First-principles data

* HgBeS2 (Cm): PBEsol formation energy -0.6 eV per atom